Simulation summary

BaMgSbF (space group P4/nmm) was studied in r2SCAN+rVV10, where its density equals 4.90 g/cm³, its energy above competing phases equals -34 meV/atom and its cohesive energy equals 4.15 eV/atom.

ZrW3N6 (space group P63/mcm) was studied in DFT (r2SCAN), where its volume equals 11.9 Å³/atom.

Gd8RuTa7O32 (space group C2) was studied in DFT (r2SCAN), where its shear modulus equals 75 GPa and its Young's modulus equals 193 GPa.

Cs₂Rh₂Cu₄P₅ (space group I4/mmm) was studied in DFT-PBEsol, where its shear modulus equals 36 GPa and its Young's modulus equals 89 GPa.

KBiWMoO8 (space group C2) was studied in r2SCAN+rVV10, where its density equals 6.37 g/cm³ and its cohesive energy equals 5.52 eV/atom.

ErRhS₃ (space group Pnma) was studied in DFT (r2SCAN), where its volume equals 17.9 Å³/atom.

In₂Ge₂S₅ (space group P3̄m1) was studied in r2SCAN+rVV10, where its barrier to sliding equals 1.86 meV/Å².

Mg4B6O13 (space group I-43m) was studied in hybrid DFT (HSE06), where its calculated least direct gap equals 6.96 eV.

Within hybrid DFT (HSE06), SrSnSi₅N₈ (space group Pmn2₁) is found to have a calculated least direct gap of 3.41 eV and a density of 4.18 g/cm³.

Within DFT (r2SCAN), Sc₅Ti₂B₈C₂H₂ (space group R3m) is found to have a magnetic moment of 0.00 μB/atom.

Within DFT-PBEsol, a Hf₄CuAu₃(010) slab (space group Pmm2) is found to have a surface energy of 2.00 J/m2.

TaPd₅Te (space group P4/mmm) was studied in DFT-PBEsol, where its bulk modulus equals 140 GPa.

Hf₂Ta₁₃Hg₃ (space group Cmm2) was studied in DFT (r2SCAN), where its volume equals 18.9 Å³/atom.

Within r2SCAN+rVV10, La₃Pd₃Bi₄ (space group I4̄3d) is found to have a shear modulus of 23 GPa and a Young's modulus of 61 GPa.

CaBi2Mn3O11 (space group Pn-3) was studied in SCAN (remark: the magnetic order is undecided), where its largest atomic moment equals 2.29 μB, its magnetisation equals 0.44 T and its size of the spin polarisation at Fermi level equals 100 %.

HoIrSb (space group Pnma) was studied in DFT (r2SCAN), where its volume equals 20.9 Å³/atom.

Within G0W0 with spin-orbit coupling, Sr₄Bi₂O (space group I4mm) is found to have a calculated band gap of 1.42 eV.

NaCrTiO₄ (space group P2₁/m) was studied in hybrid DFT (HSE06), where its calculated band gap equals 3.71 eV.

Within hybrid DFT (HSE06), Sr₁₆AcBi₇Sc₇TaO₄₈ (space group P1̄) is found to have a formation energy of -2.55 eV/atom.

Within hybrid DFT (HSE06), KCuO (space group Cmcm) is found to have a formation energy of -1.00 eV/atom.

KLi₅Nb₆O₁₂ (space group R3̄m) was studied in DFT (r2SCAN), where its shear modulus equals 106 GPa and its Young's modulus equals 262 GPa.

Within the study of a defect in HSE06 (with r2SCAN+rVV10's lattice and size correction), O vacancy in Ca3CdO4 (space group P4/mmm) is found to have a defect's donor level by HSE06, below the conduction-band bottom of 1.19 eV and a distance of the anion vacancy's deepest level from a band edge, by HSE06 of 1.53 eV.

Within hybrid DFT (HSE06), Rb₃Ta₃W₁₃S₃₂ (space group P6̄m2) is found to have a calculated band gap with spin-orbit coupling of 1.90 eV.

Within DFT (r2SCAN), SrTa₁₉Ru₁₀ (space group P4/mmm) (remark: the magnetic order is undecided) is found to have a largest atomic moment of 0.17 μB, a magnetisation of 0.02 T, a size of the spin polarisation at Fermi level of 15 % and a lead of parallel spins over the best other order of 0.0 meV per magnetic atom.